Simulation summary

## strontium lead sulfide (SrPbS<sub>2</sub>) (space group P4/mmm, tetragonal)
LDA results
remark: doubtful
ΔE<sub>mix</sub> vs. Fm-3m PbS and Fm-3m SrS: -16.65 meV atom⁻¹